DFT results

Calculations on an O atom (bonded to 2 In and 1 Ga; 3.90 Å from the defect) at an O vacancy (charge 0; the missing O was bonded to 2 Ga and 1 Zn; nearest metals Zn at 1.4 Å, Ga at 1.6 Å, Ga at 2.6 Å, Ga at 3.2 Å and Zn at 3.5 Å) in InGaZnO4 (amorphous, quench rate = 3 K/ps) with r²SCAN (remark: not checked against measurements; a learned potential made the glass; with the core hole its sign may differ) yield an initial-state O 1s binding energy relative to the average for oxygen in the defect-free film of -0.66 eV and a change in the atom's initial-state O 1s binding energy on introducing the defect of -0.01 eV. With RPBE, we obtain for rhombohedral LiTaO3 (space group R3c, no. 161) (LiNbO3-type crystal, [-1100] shear loading on (0001), cell otherwise free to relax) (remark: the same calculation in r2SCAN missed its lab check; the functionals may not fail in the same way; in r2SCAN an instability sets in before the peak) an ideal shear strength (ISS) taken as the first peak in true stress of 6.95 GPa.